{"formula": "Mg4Ta3MnN8", "sg": "R-3m, no. 166", "case": "F-on-N substitution (next to 3 Mg and 3 Ta), 1 in 16", "xc": "GGA-PBEsol", "remark": "doubtful: the cell isn't fully relaxed", "mean density of states in a window of roughly ±0.4 eV centred on EF [states/eV per atom]": 0.377, "DOS spin polarization near EF [%]": -22.75, "total magnetization of the cell [Bohr magnetons]": 3.841, "maximum local spin moment [Bohr magnetons]": 1.925}
{"formula": "Rh2Pt(101) slab", "sg": "I4/mmm, no. 139", "case": "10.5 Å film", "xc": "HSE", "mean density of states in a window of roughly ±0.2 eV centred on EF [states/eV per atom]": 0.945}
{"formula": "Ca3ScCoO6", "sg": "R-3c, no. 167", "case": "Mg-on-Co substitution, 1 in 4", "xc": "r²SCAN", "remark": "doubtful", "total magnetization of the cell [Bohr magnetons]": 11, "maximum local spin moment [Bohr magnetons]": 2.958}
{"formula": "IrCoRhAl4", "sg": "Amm2, no. 38", "xc": "GGA-PBEsol", "incompressibility [GPa]": 176}
{"formula": "Hf3Rh2NiGa3", "sg": "P-62m, no. 189", "xc": "PET-OMat-S (machine-learned potential)", "incompressibility [GPa]": 146}
{"formula": "NbIr4Al5", "sg": "P4/mmm, no. 123", "xc": "PET-OMat-S (machine-learned potential)", "formation energy from the elements [eV per atom]": -0.82}
{"formula": "BaNiGa2", "sg": "Cmcm, no. 63", "case": "Ag-on-Ni substitution, 1 in 8", "xc": "HSE", "mean density of states in a window of roughly ±0.4 eV centred on EF [states/eV per atom]": 0.428}
{"formula": "Mg2Si", "sg": "P4/nmm, no. 129", "case": "neutral O in an interstitial position, 24-atom cell, Mg-rich", "xc": "r²SCAN", "formation enthalpy [eV]": -3.86}
{"formula": "WMo4Si3(101) slab", "sg": "I4/mcm, no. 140", "case": "4.4 Å film", "xc": "PET-OMat-S (machine-learned potential)", "specific surface energy [J/m^2]": 2.18}
{"formula": "MgZr3N", "sg": "Cmcm, no. 63", "case": "neutral Zr-on-Mg antisite defect, 30-atom cell, from the pure elements", "xc": "OFR2", "remark": "doubtful: it includes the strain energy of another functional's geometry", "formation enthalpy [eV]": 0.21}
{"formula": "CoAl5", "sg": "I4/mcm, no. 140", "case": "neutral Al-on-Co antisite defect, 24-atom cell, Co-rich", "xc": "HSE", "remark": "doubtful: it includes the strain energy of another functional's geometry", "formation enthalpy [eV]": 2.95}
{"formula": "NbRuGe", "sg": "P-6m2", "case": "(11-20) surface, 10.6 Å film", "xc": "r²SCAN", "mean density of states in a window of roughly ±0.2 eV centred on EF [states/eV per atom]": 0.736}
{"formula": "Sr2LaIr6Si6", "sg": "Fmmm, no. 69", "xc": "PET-OMAD-S (machine-learned potential)", "incompressibility [GPa]": 130}
{"formula": "4H-AgI", "sg": "P63mc, no. 186", "case": "sheet, 2 layers", "xc": "HSE06+D3", "cleavage energy [J/m^2]": 0.18}
{"formula": "Fe5Ge3", "sg": "Im-3m, no. 229", "xc": "HSE", "theoretical bandgap energy [eV]": 0.00}
{"formula": "Fe3PtNi4", "sg": "R-3m, no. 166", "case": "neutral Pt monovacancy, 32-atom cell", "xc": "HISS", "remark": "doubtful: the run may have ended in a false, metastable or unconverged electronic or spin state", "mean density of states in a window of roughly ±0.4 eV centred on EF [states/eV per atom]": 0.239, "DOS spin polarization near EF [%]": -18.81, "total magnetization of the cell [Bohr magnetons]": 52.38, "maximum local spin moment [Bohr magnetons]": 3.333}
{"formula": "NaYCoWO6", "sg": "P21, no. 4", "case": "neutral Y-on-W antisite defect, 40-atom cell", "xc": "r²SCAN", "theoretical HOMO-LUMO energy gap ΔEHL [eV]": 0.324}
{"formula": "LaY3Te4", "sg": "Cmmm, no. 65", "case": "neutral Y monovacancy (site 1 of 2), 48-atom cell, from the pure elements", "xc": "GGA-PBEsol", "formation enthalpy [eV]": 0.90}
{"formula": "TiTa2Ge6(001) slab", "sg": "C222, no. 21", "case": "13.5 Å film", "xc": "r²SCAN", "average nearest-neighbor distance [angstrom]": 2.600, "film thickness t from the outermost nuclear positions [angstrom]": 11.63, "shortest interatomic distance [angstrom]": 2.561}
{"formula": "Ga7BAs4Sb4", "sg": "Amm2, no. 38", "case": "In-on-Ga substitution (site 3 of 5), 1 in 14", "xc": "GGA-PBEsol", "energy of substitution [eV]": 0.35}
{"formula": "WV2O6", "sg": "P42/mnm", "case": "Ir substituting for V, 1 in 8", "xc": "HSE", "energy of substitution [eV]": 5.72}
{"formula": "Pd2AgGa", "case": "(110) film, about 8 Å thick, with Li for the outermost Ag", "xc": "HSE", "remark": "doubtful", "work function [eV]": 4.21}
{"formula": "Sr6AgPt", "sg": "R-3, no. 148", "xc": "GGA-PBEsol", "mean density of states in a window of roughly ±0.4 eV centred on EF [states/eV per atom]": 0.752, "energy of mixing ΔE_mix (reference states: Sr3Pt and Sr3Ag, both in space group R-3c) [meV per atom]": -11.57}
{"formula": "MgRuCoSi", "sg": "F-43m, no. 216", "case": "neutral Si-on-Mg antisite defect, 32-atom cell, from the pure elements", "xc": "r²SCAN+rVV10", "formation enthalpy [eV]": -2.04}
{"formula": "CaPtAl", "sg": "P4/nmm, no. 129", "case": "Sr-on-Ca substitution, 1 in 8", "xc": "r²SCAN", "length of lattice vector a [angstrom]": 4.253, "unit cell dimension c [angstrom]": 7.070, "mean distance between the dopant and its 9 nearest neighbours [angstrom]": 3.289, "lattice volume change on a per-atom basis [%]": 1.368}
{"formula": "Ti3InN2", "sg": "P63/mmc", "case": "neutral In vacancy, 48-atom cell", "xc": "r²SCAN+D3(BJ)", "mean density of states in a window of roughly ±0.4 eV centred on EF [states/eV per atom]": 0.545}
{"formula": "2H-BaNiO3", "case": "Ir-on-Ni substitution, 1 in 6", "xc": "GAM", "total magnetization of the cell [Bohr magnetons]": 1, "maximum local spin moment [Bohr magnetons]": 0.779}
{"formula": "Nb2In5(100) slab", "sg": "P4/mbm, no. 127", "case": "15.0 Å film", "xc": "GGA-PBEsol", "mean density of states in a window of roughly ±0.2 eV centred on EF [states/eV per atom]": 0.675}
{"formula": "Zr3GeO8", "sg": "I-42m", "case": "Re substituting for Ge, 1 in 4", "xc": "r²SCAN", "length of lattice vector a [angstrom]": 5.033, "unit cell dimension c [angstrom]": 10.47, "mean distance between the dopant and its 4 nearest neighbours [angstrom]": 1.920, "lattice volume change on a per-atom basis [%]": 0.530}
{"formula": "Cs2HgF6", "sg": "Fm-3m, no. 225", "xc": "SevenNet-0 (machine-learned potential)", "volume [Å^3/atom]": 23.2}
{"formula": "AuAg4Al(010) slab", "sg": "Cmmm, no. 65", "case": "18.8 Å film", "xc": "HSE", "remark": "doubtful: the k-mesh, or the interpolation on it, may be too coarse", "work function [eV]": 4.23}
{"formula": "SbSeO", "case": "Te substituting for Sb in a sheet, 1 in 10", "xc": "GGA-PBEsol", "work function [eV]": 4.79}